First-principles data

| crystal | case | functional | remark | result |
|---|---|---|---|---|
| amorphous InGaZnO4 of low density (5.24 g/cm³) | O atom (bonded to 2 In and 1 Ga; 3.96 Å from the defect) at an O vacancy (charge +2; the missing O was bonded to 1 In, 1 Ga and 1 Zn; nearest metals Zn at 2.2 Å, Ga at 3.0 Å, Zn at 3.4 Å, In at 3.4 Å and Zn at 3.4 Å) | HSE06 on r2SCAN geometries | such values missed their lab check; a learned potential made the glass; the structure isn't a minimum in HSE06; includes a lasting rearrangement of the glass | quadrupole coupling C_Q of ¹⁷O 5.48 MHz |
| amorphous In-Ga-Zn oxide (In:Ga:Zn = 1:3:2) | O atom (bonded to 3 Ga at 1.87 to 1.88 Å), defect-free, quenched sample 4 | LAK on r2SCAN geometries | such values missed their lab check; a learned potential made the glass | quadrupole coupling C_Q of ¹⁷O 5.46 MHz |
| amorphous In-Ga-Zn oxide (In:Ga:Zn = 1:1:4) | O atom (of a hydroxyl; neighbours Ga at 1.99 Å (which has 5 O), Zn at 2.01 Å (4 O), Zn at 2.18 Å (5 O); H at 0.979 Å; 0.98 Å from the defect) at interstitial H (charge +1; as a hydroxyl; nearest metals Zn at 2.4 Å, Ga at 2.5 Å, Zn at 2.7 Å, Zn at 2.7 Å and Zn at 2.7 Å) | HSE06 on r2SCAN geometries | such values missed their lab check; a learned potential made the glass; includes a lasting rearrangement of the glass | quadrupole coupling C_Q of ¹⁷O -6.23 MHz; field-gradient asymmetry η 0.10 |
| a-InGaZnO (In:Ga:Zn = 5:1:6) | O atom (bonded to 1 In and 3 Zn; 3.63 Å from the defect) at interstitial H (charge +1; as a hydroxyl; nearest metals Zn at 2.3 Å, Zn at 2.5 Å, In at 2.5 Å, In at 2.7 Å and In at 2.9 Å) | HSE06 on r2SCAN geometries | such values missed their lab check; a learned potential made the glass | quadrupole coupling C_Q of ¹⁷O 2.35 MHz |
| a-InGaZnO (In:Ga:Zn = 2:3:1) | O atom (bonded to 2 In and 1 Ga; 3.88 Å from the defect) at interstitial H (charge -1; as a hydroxyl; nearest metals Ga at 2.3 Å, Ga at 2.4 Å, Ga at 2.5 Å, In at 2.5 Å and In at 2.8 Å) | HSE06 on r2SCAN geometries | such values missed their lab check; a learned potential made the glass; it may ionize in a larger cell; metals trap two of the electrons, and in HSE06 such forms are almost never as stable as charge +1 | quadrupole coupling C_Q of ¹⁷O 5.20 MHz |
| amorphous In-Ga-Zn oxide (In:Ga:Zn = 4:2:3) | O atom (bonded to 2 In and 1 Zn at 1.87 to 2.13 Å), defect-free, quenched sample 5 | r2SCAN meta-GGA | such values missed their lab check; a learned potential made the glass | quadrupole coupling C_Q of ¹⁷O 4.15 MHz; field-gradient asymmetry η 0.40 |
| amorphous GaZnO_x (Ga/Zn = 1/1) | O atom (bonded to 1 Ga and 2 Zn; to 1 Ga and 3 Zn without the defect; 2.76 Å from the defect) at interstitial H (charge -1; as a hydroxyl; nearest metals Ga at 2.5 Å, Ga at 2.5 Å, Zn at 2.5 Å, Zn at 2.6 Å and Zn at 2.8 Å) | LAK on r2SCAN geometries | such values missed their lab check; a learned potential made the glass; metals trap two of the electrons, and in HSE06 such forms are almost never as stable as charge +1 | quadrupole coupling C_Q of ¹⁷O 4.73 MHz |
| amorphous In-Ga-Zn oxide (In:Ga:Zn = 1:1:2) | O atom (of a hydroxyl; neighbours Zn at 2.06 Å (which has 5 O), Zn at 2.12 Å (5 O), In at 2.20 Å (5 O); H at 0.995 Å; 1.0 Å from the defect) at interstitial H (charge -1; as a hydroxyl; nearest metals In at 2.5 Å, In at 2.6 Å, Zn at 2.6 Å, Zn at 2.8 Å and In at 2.9 Å) | LAK on r2SCAN geometries | such values missed their lab check; a learned potential made the glass; metals trap two of the electrons, and in HSE06 such forms are almost never as stable as charge +1 | quadrupole coupling C_Q of ¹⁷O -4.78 MHz; field-gradient asymmetry η 0.64 |
| amorphous In-Ga-Zn oxide (In:Ga:Zn = 2:2:1) | O atom (of a hydroxyl; neighbours Ga at 1.99 Å (which has 4 O), In at 2.24 Å (6 O), In at 2.25 Å (6 O); H at 0.988 Å; 0.99 Å from the defect) at interstitial H (charge +1; as a hydroxyl; nearest metals In at 2.6 Å, Ga at 2.6 Å, In at 2.7 Å, Ga at 2.7 Å and Ga at 3.0 Å) | HSE06 on r2SCAN geometries | such values missed their lab check; a learned potential made the glass | quadrupole coupling C_Q of ¹⁷O -5.18 MHz; field-gradient asymmetry η 0.31 |
| a-InGaZnO (In:Ga:Zn = 2:1:1) | O atom (bonded to 2 In and 1 Ga; to 3 In and 1 Ga without the defect; 3.90 Å from the defect) at interstitial H (charge -1; as H on metal; nearest metals In at 1.7 Å, Zn at 2.3 Å, Ga at 3.0 Å, In at 3.4 Å and In at 3.4 Å) | r2SCAN meta-GGA | such values missed their lab check; a learned potential made the glass; usually not the lowest form at this charge | quadrupole coupling C_Q of ¹⁷O -2.62 MHz; field-gradient asymmetry η 0.81 |
| amorphous InGaO_x (In/Ga = 1/1) | O atom (bonded to 2 In and 1 Ga at 1.91 to 2.04 Å), quenched structure 3, no defects | r2SCAN with semicore states | such values missed their lab check; a learned potential made the glass | quadrupole coupling C_Q of ¹⁷O 3.93 MHz |
| a-InGaZnO (In:Ga:Zn = 3:1:2) | O atom (bonded to 3 In and 1 Zn; 2.66 Å from the defect) at an O vacancy (charge +2; the missing O was bonded to 3 In and 1 Ga; nearest metals Ga at 2.2 Å, In at 2.3 Å, In at 2.4 Å, In at 2.5 Å and Zn at 3.2 Å) | LAK on r2SCAN geometries | such values missed their lab check; a learned potential made the glass | quadrupole coupling C_Q of ¹⁷O -1.81 MHz |
| amorphous In-Ga oxide (In:Ga = 1:2) | O atom (bonded to 2 In and 1 Ga; 3.51 Å from the defect) at an O vacancy (charge +2; the missing O was bonded to 1 In and 2 Ga; nearest metals Ga at 1.8 Å, Ga at 2.2 Å, In at 2.7 Å, Ga at 3.5 Å and Ga at 3.5 Å) | HSE06 on r2SCAN geometries | such values missed their lab check; a learned potential made the glass; includes a lasting rearrangement of the glass | quadrupole coupling C_Q of ¹⁷O 5.18 MHz |
| amorphous InZnO_x (In/Zn = 1/3) | O atom (bonded to 1 In and 3 Zn; to 4 Zn without the defect; 3.60 Å from the defect) at an O vacancy (charge +2; the missing O was bonded to 1 In and 3 Zn; nearest metals In at 2.1 Å, Zn at 2.3 Å, Zn at 2.7 Å, Zn at 3.1 Å and Zn at 3.2 Å) | LAK on r2SCAN geometries | such values missed their lab check; a learned potential made the glass | quadrupole coupling C_Q of ¹⁷O 3.54 MHz |
| amorphous Ga2O3 | O atom (bonded to 3 Ga; 2.93 Å from the defect) at interstitial H (charge -1; as a hydroxyl; nearest metals Ga at 2.6 Å, Ga at 2.6 Å, Ga at 2.8 Å, Ga at 2.9 Å and Ga at 3.1 Å) | HSE06 on r2SCAN geometries | such values missed their lab check; a learned potential made the glass; metals trap two of the electrons, and in HSE06 such forms are almost never as stable as charge +1; includes a lasting rearrangement of the glass | quadrupole coupling C_Q of ¹⁷O 6.17 MHz |
| amorphous GaZnO_x (Ga/Zn = 5/1) | O atom (bonded to 3 Ga at 1.84 to 1.95 Å), quenched structure 2, no defects | HSE06 on r2SCAN geometries | such values missed their lab check; a learned potential made the glass | quadrupole coupling C_Q of ¹⁷O 4.53 MHz |